| formula | system | functional | remark | result |
|---|---|---|---|---|
| amorphous Ga-Zn-O with Ga:Zn = 1:1 | Zn atom (neighbours O at 1.87, 1.93, 1.97 and 2.10 Å; nearest metal Zn at 2.85 Å; 2.47 Å from the defect) at an O vacancy (charge +2; the missing O was bonded to 2 Ga and 2 Zn; nearest metals Ga at 2.2 Å, Zn at 2.4 Å, Zn at 2.5 Å, Ga at 2.6 Å and Ga at 3.2 Å) | HSE06 ΔSCF on r2SCAN geometries | not checked against measurements; a learned potential made the glass; without the cell's charged background, about 0.2 eV higher per unit of positive charge | ΔE$_{B}$(Zn 2p) with respect to the pristine-film Zn average 0.00 eV |
| amorphous In-Zn oxide (In:Zn = 1:2) | Zn atom (neighbours O at 1.98, 1.99 and 2.01 Å; H at 1.76 Å; nearest metal Zn at 2.96 Å; 1.76 Å from the defect) at an O vacancy holding two H (charge +2; as one H on metal and a hydroxyl; the missing O was bonded to 1 In and 3 Zn; nearest metals Zn at 1.9 Å, Zn at 2.0 Å, In at 2.2 Å, Zn at 2.2 Å and Zn at 2.8 Å) | r2SCAN ΔSCF | not checked against measurements; a learned potential made the glass; without the cell's charged background, about 0.2 eV higher per unit of positive charge | ΔE$_{B}$(Zn 2p) with respect to the pristine-film Zn average 0.56 eV |
| amorphous 1:3:6 indium-gallium-zinc oxide | Zn atom (neighbours O at 1.95, 1.98 and 2.12 Å; H at 1.57 Å; nearest metal Zn at 2.58 Å; 1.57 Å from the defect) at interstitial H (charge -1; as H on metal; nearest metals Zn at 1.6 Å, Zn at 1.8 Å, Zn at 2.6 Å, Ga at 2.9 Å and Ga at 3.4 Å) | r2SCAN ΔSCF | not checked against measurements; a learned potential made the glass; usually not the lowest form at this charge; includes a lasting rearrangement of the glass; without the cell's charged background, about 0.2 eV higher per unit of positive charge | ΔE$_{B}$(Zn 2p) with respect to the pristine-film Zn average 0.31 eV |
| amorphous In-Zn-O with In:Zn = 1:5 | nearest metal to an H on metal at an O vacancy holding two H (charge +2) | HSE06 ΔSCF on r2SCAN geometries | not checked against measurements; a learned potential made the glass; without the cell's charged background, about 0.2 eV higher per unit of positive charge; some sites include a lasting rearrangement of the glass | ΔE$_{B}$(Zn 2p) relative to the Zn average in the defect-free film (mean of 5 sites where the atom is Zn) 0.26 eV; lowest Zn 2p chemical shift from the mean zinc binding energy in the defect-free film (5 sites where the atom is zinc) 0.12 eV; shift in Zn 2p core-electron binding energy (ΔCEBE) from the Zn average of the film without defects, maximum of 5 zinc sites 0.39 eV |